Computed values

We ran r²SCAN+rVV10 on SrLaAuTeSe2 in #63 and found that its gold electric field gradient (Vzz) is 7.44 ×10²¹ V/m², its electric field gradient asymmetry η at the gold nucleus is 0.55, its size of the Au NMR quadrupolar coupling CQ is 98.5 MHz and its highest Au NQR frequency is 51.6 MHz.
We ran r2SCAN meta-GGA on intermetallic Y4ScMg3 in #123 and found that its scandium electric field gradient (Vzz) is 1.56 ×10²¹ V/m², its electric field gradient asymmetry η at the scandium nucleus is 0.00, its size of the Sc NMR quadrupolar coupling CQ is 8.27 MHz and its highest Sc NQR frequency is 1.77 MHz.
We ran r2SCAN meta-GGA on intermetallic Zr2AuZn2 in #12 and found that its gold electric field gradient (Vzz) is 29.5 ×10²¹ V/m², its electric field gradient asymmetry η at the gold nucleus is 0.12, its size of the Au NMR quadrupolar coupling CQ is 390 MHz and its highest Au NQR frequency is 196 MHz.
We ran r2SCAN meta-GGA on PtZn2Ga in P63/mmc and found that its platinum electric field gradient (Vzz) is -10.3 ×10²¹ V/m² and its electric field gradient asymmetry η at the platinum nucleus is 0.00.
When intermetallic CaLaNiAu in #38 is calculated with r2SCAN meta-GGA, the lanthanum electric field gradient (Vzz) is -3.13 ×10²¹ V/m² and the electric field gradient asymmetry η at the lanthanum nucleus is 0.88.
When the gadolinium cobalt osmium silicide GdCoOsSi2 in #119 is calculated with r2SCAN meta-GGA, the osmium electric field gradient (Vzz) is 4.88 ×10²¹ V/m², the electric field gradient asymmetry η at the osmium nucleus is 0.01, the size of the Os NMR quadrupolar coupling CQ is 101 MHz and the highest Os NQR frequency is 50.7 MHz.
When the vanadium gold silicide V12AuSi3 in #47 is calculated with r2SCAN meta-GGA, the gold electric field gradient (Vzz) is -5.99 ×10²¹ V/m², the electric field gradient asymmetry η at the gold nucleus is 0.70, the size of the Au NMR quadrupolar coupling CQ is 79.3 MHz and the highest Au NQR frequency is 42.7 MHz.
We ran r²SCAN+U on the manganese aluminum iridium oxide MnAlIrO6 in #163 and found that its manganese electric field gradient (Vzz) is 0.00 ×10²¹ V/m², its size of the Al NMR quadrupolar coupling CQ is 0.289 MHz, its highest Al NQR frequency is 0.087 MHz and its iridium electric field gradient (Vzz) is 14.8 ×10²¹ V/m².
We ran r2SCAN meta-GGA on the cesium lithium osmium hydride CsLiOsH6 in #8 and found that its osmium electric field gradient (Vzz) is 40.0 ×10²¹ V/m², its electric field gradient asymmetry η at the osmium nucleus is 0.07, its size of the Os NMR quadrupolar coupling CQ is 832 MHz and its highest Os NQR frequency is 417 MHz.
When the gold scandium selenide AuSc4Se3 in #13 is calculated with r2SCAN meta-GGA, the gold electric field gradient (Vzz) is 19.0 ×10²¹ V/m², the electric field gradient asymmetry η at the gold nucleus is 0.90, the size of the Au NMR quadrupolar coupling CQ is 251 MHz and the highest Au NQR frequency is 142 MHz.
We ran r²SCAN+rVV10 on Au2P2S6 in C2/m and found that its gold electric field gradient (Vzz) is 14.1 ×10²¹ V/m², its electric field gradient asymmetry η at the gold nucleus is 0.19, its size of the Au NMR quadrupolar coupling CQ is 186 MHz and its highest Au NQR frequency is 93.8 MHz.
We ran r2SCAN meta-GGA on the tantalum gold carbide Ta2AuC in #166 and found that its gold electric field gradient (Vzz) is -36.3 ×10²¹ V/m² and its electric field gradient asymmetry η at the gold nucleus is 0.00.
We ran r2SCAN meta-GGA on intermetallic IrInGa2 in #63 and found that its iridium electric field gradient (Vzz) is -17.4 ×10²¹ V/m², its electric field gradient asymmetry η at the iridium nucleus is 0.73, its size of the Ir NMR quadrupolar coupling CQ is 344 MHz and its highest Ir NQR frequency is 187 MHz.
When intermetallic CaAgAuGa2 in #44 is calculated with r2SCAN meta-GGA, the gold electric field gradient (Vzz) is 16.6 ×10²¹ V/m², the electric field gradient asymmetry η at the gold nucleus is 0.59, the size of the Au NMR quadrupolar coupling CQ is 220 MHz and the highest Au NQR frequency is 116 MHz.
When intermetallic AgAuGa4 in #123 is calculated with r2SCAN meta-GGA, the gold electric field gradient (Vzz) is 2.35 ×10²¹ V/m², the electric field gradient asymmetry η at the gold nucleus is 0.00, the size of the Au NMR quadrupolar coupling CQ is 31.0 MHz and the highest Au NQR frequency is 15.5 MHz.
We ran r2SCAN meta-GGA on intermetallic La2Mg4FePt in #38 and found that its platinum electric field gradient (Vzz) is 31.0 ×10²¹ V/m² and its electric field gradient asymmetry η at the platinum nucleus is 0.41.